First-principles data

We ran one-shot HSE06 on r2SCAN+rVV10 orbitals and geometries on a free-standing rock-salt (Fm-3m) GaN(110) slab with 16 cation layers (before adsorption) (remark: not checked against measurements; the k-mesh can miss a band edge) and found that its average bulk-based EA of the two surfaces is 4.33 eV.
When a free-standing (112) film of 6 cation layers cut from anatase (I41/amd) TiO2 (with 4 H2O taken up on each face per 29 Å² cell) is calculated with r2SCAN+rVV10 (remark: not checked against measurements; some molecules are loosely bound and turn easily; sensitive to the arrangement of H; the k-mesh can miss a band edge), the average bulk-based EA of the two surfaces is 4.73 eV.
We ran r2SCAN+rVV10 on a vacuum-separated HfO2 (110) slab containing 8 cation planes and constructed from the tetragonal structure (space group P42/nmc) (orientation given for a 3.6 × 3.6 × 5.2 Å bulk cell, each surface carrying 2 adsorbed H2O per 26 Å²) (remark: not checked against measurements; it may have no barrier to the lower form; sensitive to the arrangement of H; only metastable; the k-mesh can miss a band edge) and found that its average bulk-based EA of the two surfaces is 0.79 eV.
We ran r2SCAN+rVV10 on an m-ZrO2 (010) slab in vacuum (P21/c, 6 cation layers) (peroxide-type oxygen adsorption on both sides, 1 O per side per 27 Å² cell) (remark: not checked against measurements; the k-mesh can miss a band edge) and found that its average bulk-based EA of the two surfaces is 3.95 eV.
We ran r2SCAN+rVV10 on a (001)-oriented freestanding β-Ga2O3 (C2/m) film 6 cation layers thick (Miller indices referred to a 12.2 × 3.0 × 5.8 Å cell, 2×1 surface cell, 4 H2O adsorbed per 37 Å² cell on each surface) (remark: not checked against measurements; some molecules are loosely bound and turn easily; sensitive to the arrangement of H; the k-mesh can miss a band edge) and found that its average bulk-based EA of the two surfaces is 4.39 eV.
We ran r2SCAN+rVV10 on an m-Hf0.5Zr0.5O2 (-101) slab in vacuum (P21/c, 8 cation layers) (Hf/Zr/Hf/Zr plane sequence, 3 substitutional NH on O sites per side per 35 Å² cell) (remark: not checked against measurements; sensitive to the arrangement of H; the k-mesh can miss a band edge) and found that its average bulk-based EA of the two surfaces is 1.20 eV.
We ran one-shot HSE06 on r2SCAN+rVV10 orbitals and geometries on a freestanding (110)-oriented cubic fluorite CeO2 (Fm-3m) film 12 cation layers thick (before adsorption) (remark: not checked against measurements; one-shot gaps come out too wide in this compound; the k-mesh can miss a band edge) and found that its average bulk-based EA of the two surfaces is 1.60 eV.
We ran r2SCAN+rVV10 on a free-standing (100) film of 8 cation layers cut from rutile (P42/mnm) SnO2 (bare) (remark: not checked against measurements; the k-mesh can miss a band edge) and found that its average bulk-based EA of the two surfaces is 6.60 eV.
We ran one-shot HSE06 on r2SCAN+rVV10 orbitals and geometries on free-standing α-Al2O3 in the corundum structure (R-3c, (11-20) slab, thickness = 6 cation layers) (orientation given for a 4.8 × 4.8 × 13.0 Å bulk cell, each surface carrying 2 adsorbed H2O per 36 Å²) (remark: not checked against measurements; sensitive to the arrangement of H; the k-mesh can miss a band edge) and found that its average bulk-based EA of the two surfaces is -0.83 eV.
When a free-standing (01-11) film of 4 cation layers cut from hexagonal (P-3m1) La2O3 (indices based on a 3.9 × 3.9 × 6.1 Å unit cell, bare surfaces) is calculated with one-shot HSE06 on r2SCAN+rVV10 orbitals and geometries (remark: not checked against measurements; the k-mesh can miss a band edge), the average bulk-based EA of the two surfaces is 0.39 eV.
When a free-standing rock-salt (Fm-3m) MgO(100) slab with 5 cation layers (before adsorption) is calculated with one-shot HSE06 on r2SCAN+rVV10 orbitals and geometries (remark: not checked against measurements; the k-mesh can miss a band edge), the average bulk-based EA of the two surfaces is -0.36 eV.